Al₃Nb₁₂Ta [Pmmm] | r2SCAN | V/N: 17.6 A^3/atom
TlLiSe [P4/nmm] | HSE06 | calculated direct band gap: 1.28 eV | calculated Eg (with SOC): 1.06 eV